[Boltzmann equation in r2SCAN+D4] Ge2SiAs (R-3m): wave-like tunneling fraction of the lattice thermal conductivity at room temperature from the Boltzmann transport equation with r2SCAN = 0.41 %, average κL at room temperature (BTE, r2SCAN) = 32.07 W m⁻¹ K⁻¹, mode-averaged phonon linewidth normalized by frequency at room temperature in r2SCAN with van der Waals corrections = 0.4 %, smallest principal value of the lattice thermal conductivity tensor at room temperature from r²SCAN with van der Waals interactions = 3.64 W m⁻¹ K⁻¹, κL,max/κL,min at room temperature (r2SCAN, BTE) = 12.71
[Boltzmann equation in r2SCAN] Bi6IrO12 (R-3): wave-like tunneling fraction of the lattice thermal conductivity at room temperature from the Boltzmann transport equation with r2SCAN = 21.65 %, mean relative phonon linewidth at room temperature (r2SCAN) = 4.1 %
[Boltzmann equation in r2SCAN+rVV10] K3V5O14 (P31m): wave-like tunneling fraction of the lattice thermal conductivity at room temperature from the Boltzmann transport equation with r2SCAN = 53.72 %, κL,max/κL,min at room temperature (r2SCAN, BTE) = 2.35, smallest principal value of the lattice thermal conductivity tensor at room temperature from the Boltzmann transport equation with r²SCAN = 0.62 W m⁻¹ K⁻¹, r2SCAN Boltzmann-equation mean phonon linewidth relative to frequency at room temperature = 7.12 %, r²SCAN+rVV10 κl,avg at room temperature = 1.18 W m⁻¹ K⁻¹
[Boltzmann equation in r2SCAN] Al2S3 (Cc): wave-like tunneling fraction of the lattice thermal conductivity at room temperature from the Boltzmann transport equation with r2SCAN = 1.21 %, κL,max/κL,min at room temperature (r2SCAN, BTE) = 1.60, smallest principal value of the lattice thermal conductivity tensor at room temperature from the Boltzmann transport equation with r²SCAN = 8.22 W m⁻¹ K⁻¹, r2SCAN Boltzmann-equation mean phonon linewidth relative to frequency at room temperature = 0.83 %, orientationally averaged κ_lat at room temperature from r2SCAN = 10.0 W m⁻¹ K⁻¹
[Boltzmann equation in r2SCAN] LaGeBO5 (P31): wave-like tunneling fraction of the lattice thermal conductivity at room temperature from the Boltzmann transport equation with r2SCAN = 13.77 %, κL,max/κL,min at room temperature (r2SCAN, BTE) = 1.82, smallest principal value of the lattice thermal conductivity tensor at room temperature from the Boltzmann transport equation with r²SCAN = 2.66 W m⁻¹ K⁻¹, r2SCAN Boltzmann-equation mean phonon linewidth relative to frequency at room temperature = 2.05 %, average κL at room temperature (BTE, r2SCAN) = 3.38 W m⁻¹ K⁻¹
[Boltzmann equation in r2SCAN+rVV10] CuSbTe2 (C2/m): wave-like tunneling fraction of the lattice thermal conductivity at room temperature from the Boltzmann transport equation with r2SCAN = 10.67 %, κL,max/κL,min at room temperature (r2SCAN, BTE) = 3.22, smallest principal value of the lattice thermal conductivity tensor at room temperature from the Boltzmann transport equation with r²SCAN = 0.54 W m⁻¹ K⁻¹, r2SCAN Boltzmann-equation mean phonon linewidth relative to frequency at room temperature = 4.31 %, average κL at room temperature (BTE, r2SCAN) = 1.21 W m⁻¹ K⁻¹ [expt.: CuSbTe2 (phase not stated): thermal conductivity = 1.34 W/(m K)]
[Boltzmann equation in r2SCAN+rVV10] Ba4Bi2O (I4mm): wave-like tunneling fraction of the lattice thermal conductivity at room temperature from the Boltzmann transport equation with r2SCAN = 7.26 %, κL,max/κL,min at room temperature (r2SCAN, BTE) = 2.04, smallest principal value of the lattice thermal conductivity tensor at room temperature from the Boltzmann transport equation with r²SCAN = 0.79 W m⁻¹ K⁻¹, r2SCAN Boltzmann-equation mean phonon linewidth relative to frequency at room temperature = 3.42 %, average κL at room temperature (BTE, r2SCAN) = 1.33 W m⁻¹ K⁻¹
[Boltzmann equation in r2SCAN+rVV10] TiNbO4(OH) (Pnma): wave-like tunneling fraction of the lattice thermal conductivity at room temperature from the Boltzmann transport equation with r2SCAN = 12.45 %, r2SCAN Boltzmann-equation mean phonon linewidth relative to frequency at room temperature = 3.31 %, r²SCAN+rVV10 κl,avg at room temperature = 3.75 W m⁻¹ K⁻¹
[Boltzmann equation in r2SCAN+rVV10] SnGeS2 (P2_1/m): wave-like tunneling fraction of the lattice thermal conductivity at room temperature from the Boltzmann transport equation with r2SCAN = 6.47 %, κL,max/κL,min at room temperature (r2SCAN, BTE) = 4.06, smallest principal value of the lattice thermal conductivity tensor at room temperature from the Boltzmann transport equation with r²SCAN = 1.14 W m⁻¹ K⁻¹, r2SCAN Boltzmann-equation mean phonon linewidth relative to frequency at room temperature = 1.82 %, average κL at room temperature (BTE, r2SCAN) = 2.37 W m⁻¹ K⁻¹
[Boltzmann equation in r2SCAN+rVV10] SnF4 (I4/mmm): wave-like tunneling fraction of the lattice thermal conductivity at room temperature from the Boltzmann transport equation with r2SCAN = 6.08 %, κL,max/κL,min at room temperature (r2SCAN, BTE) = 3.74, smallest principal value of the lattice thermal conductivity tensor at room temperature from the Boltzmann transport equation with r²SCAN = 2.15 W m⁻¹ K⁻¹, r2SCAN Boltzmann-equation mean phonon linewidth relative to frequency at room temperature = 3.09 %, mean lattice contribution to the thermal conductivity at room temperature in r2SCAN (r2SCAN+vdW for layered and chain materials) = 6.10 W m⁻¹ K⁻¹
[Boltzmann equation in r2SCAN] alpha-AlF3: wave-like tunneling fraction of the lattice thermal conductivity at room temperature from the Boltzmann transport equation with r2SCAN = 2.58 %, κL,max/κL,min at room temperature (r2SCAN, BTE) = 1.40, smallest principal value of the lattice thermal conductivity tensor at room temperature from the Boltzmann transport equation with r²SCAN = 18.15 W m⁻¹ K⁻¹, r2SCAN Boltzmann-equation mean phonon linewidth relative to frequency at room temperature = 1.04 %, average κL at room temperature (BTE, r2SCAN) = 20.55 W m⁻¹ K⁻¹, mean phonon thermal conductivity κph at room temperature and 20 nm grain size calculated with the r2SCAN functional = 11.5 W m⁻¹ K⁻¹ [expt.: AlF3 (phase not stated): thermal conductivity = 0.31 W/(m K) (cross-plane, 0.194-0.544 um film on sapphire)]
[Boltzmann equation in r2SCAN] Be8GeSi2As2Se7 (Pmm2): wave-like tunneling fraction of the lattice thermal conductivity at room temperature from the Boltzmann transport equation with r2SCAN = 0.37 %, κL,max/κL,min at room temperature (r2SCAN, BTE) = 2.12, smallest principal value of the lattice thermal conductivity tensor at room temperature from the Boltzmann transport equation with r²SCAN = 29.38 W m⁻¹ K⁻¹, r2SCAN Boltzmann-equation mean phonon linewidth relative to frequency at room temperature = 0.28 %, orientationally averaged κ_lat at room temperature from r2SCAN = 50.9 W m⁻¹ K⁻¹
[Boltzmann equation in r2SCAN] MnPt3O8 (P2/m): wave-like tunneling fraction of the lattice thermal conductivity at room temperature from the Boltzmann transport equation with r2SCAN = 0.75 %, r2SCAN Boltzmann-equation mean phonon linewidth relative to frequency at room temperature = 0.52 %
[Boltzmann equation in r2SCAN] Ba2Zr7O16 (R-3): wave-like tunneling fraction of the lattice thermal conductivity at room temperature from the Boltzmann transport equation with r2SCAN = 13.83 %, κL,max/κL,min at room temperature (r2SCAN, BTE) = 1.33, smallest principal value of the lattice thermal conductivity tensor at room temperature from the Boltzmann transport equation with r²SCAN = 4.46 W m⁻¹ K⁻¹, r2SCAN Boltzmann-equation mean phonon linewidth relative to frequency at room temperature = 2.55 %, orientationally averaged κ_lat at room temperature from r2SCAN = 5 W m⁻¹ K⁻¹
[Boltzmann equation in r2SCAN] AlRhO3 (C2/m): wave-like tunneling fraction of the lattice thermal conductivity at room temperature from the Boltzmann transport equation with r2SCAN = 0.30 %, κL,max/κL,min at room temperature (r2SCAN, BTE) = 2.87, smallest principal value of the lattice thermal conductivity tensor at room temperature from the Boltzmann transport equation with r²SCAN = 32.23 W m⁻¹ K⁻¹, r2SCAN Boltzmann-equation mean phonon linewidth relative to frequency at room temperature = 0.44 %, average κL at room temperature (BTE, r2SCAN) = 57.11 W m⁻¹ K⁻¹
[Boltzmann equation in r2SCAN] LiNd2HO3 (Immm): wave-like tunneling fraction of the lattice thermal conductivity at room temperature from the Boltzmann transport equation with r2SCAN = 7.00 %, κL,max/κL,min at room temperature (r2SCAN, BTE) = 1.14, smallest principal value of the lattice thermal conductivity tensor at room temperature from the Boltzmann transport equation with r²SCAN = 5.13 W m⁻¹ K⁻¹, mean relative phonon linewidth at room temperature (r2SCAN) = 7.6 %, orientationally averaged κ_lat at room temperature from r2SCAN = 5.45 W m⁻¹ K⁻¹
[Boltzmann equation in r2SCAN+rVV10] TlNbSe3 (Cmc21): wave-like tunneling fraction of the lattice thermal conductivity at room temperature from the Boltzmann transport equation with r2SCAN = 14.00 %, κL,max/κL,min at room temperature (r2SCAN, BTE) = 6.28, smallest principal value of the lattice thermal conductivity tensor at room temperature from the Boltzmann transport equation with r²SCAN = 0.39 W m⁻¹ K⁻¹, r2SCAN Boltzmann-equation mean phonon linewidth relative to frequency at room temperature = 5.70 %, average κL at room temperature (BTE, r2SCAN) = 1.16 W m⁻¹ K⁻¹
[Boltzmann equation in r2SCAN] CoRu3Sb9Te3 (R-3): wave-like tunneling fraction of the lattice thermal conductivity at room temperature from the Boltzmann transport equation with r2SCAN = 1.75 %, κL,max/κL,min at room temperature (r2SCAN, BTE) = 1.07, smallest principal value of the lattice thermal conductivity tensor at room temperature from the Boltzmann transport equation with r²SCAN = 9.80 W m⁻¹ K⁻¹, r2SCAN Boltzmann-equation mean phonon linewidth relative to frequency at room temperature = 0.32 %, average κL at room temperature (BTE, r2SCAN) = 10.04 W m⁻¹ K⁻¹, mean phonon thermal conductivity κph at room temperature and 50 nm grain size calculated with the r2SCAN functional = 2.9 W m⁻¹ K⁻¹
[Boltzmann equation in r2SCAN] FeP4 (C222_1): wave-like tunneling fraction of the lattice thermal conductivity at room temperature from the Boltzmann transport equation with r2SCAN = 0.27 %, κL,max/κL,min at room temperature (r2SCAN, BTE) = 1.29, smallest principal value of the lattice thermal conductivity tensor at room temperature from the Boltzmann transport equation with r²SCAN = 31.31 W m⁻¹ K⁻¹, r2SCAN Boltzmann-equation mean phonon linewidth relative to frequency at room temperature = 0.21 %, orientationally averaged κ_lat at room temperature from r2SCAN = 35.5 W m⁻¹ K⁻¹
[Boltzmann equation in r2SCAN] LaYO2(O2) (Cm): wave-like tunneling fraction of the lattice thermal conductivity at room temperature from the Boltzmann transport equation with r2SCAN = 2.13 %, κL,max/κL,min at room temperature (r2SCAN, BTE) = 1.36, smallest principal value of the lattice thermal conductivity tensor at room temperature from the Boltzmann transport equation with r²SCAN = 6.88 W m⁻¹ K⁻¹, mean relative phonon linewidth at room temperature (r2SCAN) = 1.9 %, average κL at room temperature (BTE, r2SCAN) = 8.47 W m⁻¹ K⁻¹
[Boltzmann equation in r2SCAN] HgZnTe2 (I-42d): wave-like tunneling fraction of the lattice thermal conductivity at room temperature from the Boltzmann transport equation with r2SCAN = 8.02 %, κL,max/κL,min at room temperature (r2SCAN, BTE) = 1.10, smallest principal value of the lattice thermal conductivity tensor at room temperature from the Boltzmann transport equation with r²SCAN = 1.03 W m⁻¹ K⁻¹, r2SCAN Boltzmann-equation mean phonon linewidth relative to frequency at room temperature = 4.03 %, average κL at room temperature (BTE, r2SCAN) = 1.07 W m⁻¹ K⁻¹
[Boltzmann equation in r2SCAN] Be2Ge2As3P (C2): wave-like tunneling fraction of the lattice thermal conductivity at room temperature from the Boltzmann transport equation with r2SCAN = 0.09 %, κL,max/κL,min at room temperature (r2SCAN, BTE) = 1.03, smallest principal value of the lattice thermal conductivity tensor at room temperature from the Boltzmann transport equation with r²SCAN = 40.43 W m⁻¹ K⁻¹, r2SCAN Boltzmann-equation mean phonon linewidth relative to frequency at room temperature = 0.29 %, orientationally averaged κ_lat at room temperature from r2SCAN = 41.3 W m⁻¹ K⁻¹
[Boltzmann equation in r2SCAN] Zn3BeS4 (R3m): wave-like tunneling fraction of the lattice thermal conductivity at room temperature from the Boltzmann transport equation with r2SCAN = 1.81 %, κL,max/κL,min at room temperature (r2SCAN, BTE) = 1.14, smallest principal value of the lattice thermal conductivity tensor at room temperature from the Boltzmann transport equation with r²SCAN = 16.86 W m⁻¹ K⁻¹, r2SCAN Boltzmann-equation mean phonon linewidth relative to frequency at room temperature = 1.16 %, orientationally averaged κ_lat at room temperature from r2SCAN = 18.5 W m⁻¹ K⁻¹
[Boltzmann equation in r2SCAN] MgCo2O4 (P4_122): wave-like tunneling fraction of the lattice thermal conductivity at room temperature from the Boltzmann transport equation with r2SCAN = 1.70 %, r2SCAN Boltzmann-equation mean phonon linewidth relative to frequency at room temperature = 0.59 %